{"formula": "trigonal InGaN2", "sg": "P3m1, trigonal", "case": "P_N (site 2 of 6), 1 in 18", "xc": "DFT-PBE", "ΔE_sub [eV]": 1.56}
{"formula": "cubic ThSc3", "sg": "Pm-3m, cubic", "xc": "DFT (r2SCAN)", "crystal density [g cm⁻³]": 5.732, "average distance from each atom to its closest neighbor [angstrom]": 3.350, "length of lattice vector a [angstrom]": 4.737, "mean nearest-neighbour (NN) distance of thorium for a coordination number of 12 [angstrom]": 3.350, "mean nearest-neighbour (NN) distance of scandium for a coordination number of 12 [angstrom]": 3.350}
{"formula": "tetragonal FeCo4", "sg": "I4/mmm, tetragonal", "case": "(110)-oriented surface, 6.9 Å film", "xc": "DFT-PBEsol", "work function Φ [eV]": 4.72}
{"formula": "trigonal Ga2Al2SbAs3", "sg": "P3m1, trigonal", "xc": "DFT-PBEsol", "cell volume per atom [Å^3/atom]": 24.2}
{"formula": "Si", "case": "(110)-oriented surface, 7.7 Å film, hydrogen-capped", "xc": "rev-vdW-DF2", "conduction band minimum below the vacuum level [eV]": 3.71}
{"formula": "orthorhombic HfPtSi", "sg": "Pnma, orthorhombic", "case": "(010)-oriented surface, 3.9 Å film", "xc": "DFT-PBEsol", "average distance from each atom to its closest neighbor [angstrom]": 2.537, "slab thickness between the outermost nuclei [angstrom]": 2.486, "smallest interatomic separation [angstrom]": 2.466}
{"formula": "CsNiCl3", "sg": "P63/mmc", "xc": "DFT-PBE", "net magnetization [μB per atom]": 0.40}
{"formula": "monoclinic Hf2ZrS4Te2", "sg": "C2/m, monoclinic", "case": "two-dimensional (2D) nanosheet, 2 layers", "xc": "r2SCAN+D3(BJ)", "IP [eV]": 5.78}